Computed values

Task: estimate the DFT (PBEsol) result for a freestanding sheet of ZrTe2 (zirconium telluride).
Answer: lowest optical-branch frequency at the BZ center (negative for an imaginary mode) 97.45 cm⁻¹